formula  case  functional  remark  Si 2p3/2 binding energy minus that of Si coordinated by one N and 3 C in gas-phase N-(trimethylsilyl)dimethylamine [eV]
β-Si$_3$N$_4$(10$\bar{1}$0) surface with 4.5 NH$_2$ and 4.5 NH groups per nm²  Si atom (in C3H9Si; bonded to 3 C, and to N of the surface) of the adsorbed product of the step N-H* + SiMe3(NMe2) → N-SiMe3* + HNMe2, adsorbed at an areal density of 0.76/nm²  HSE06 ΔSCF on r2SCAN+rVV10 geometries  not checked against measurements; the product may have lower forms  -0.80